Computed values

H interstitial in amorphous In-W-O (In:W = 14:1), 156-atom model no. 2 by r2SCAN (remark: a learned potential made the glass; not checked against measurements) -> mean O-site energy relative to the most stable form identified, over all O sites, +1 charge state 0.59 eV, σE over all O sites, q = +1 0.30 eV
H_i in a-In-Al-Zn-O (In:Al:Zn = 3:1:2), 154-atom model no. 2 by r2SCAN (remark: a learned potential made the glass; not checked against measurements) -> mean O-site energy relative to the most stable form identified, over all O sites, +1 charge state 0.96 eV, σE over all O sites, q = +1 0.41 eV
H interstitial in amorphous In-Ti-O (In:Ti = 5:1), 155-atom model no. 1 by r2SCAN (remark: a learned potential made the glass; not checked against measurements) -> mean O-site energy relative to the most stable form identified, over all O sites, +1 charge state 0.96 eV, σE over all O sites, q = +1 0.41 eV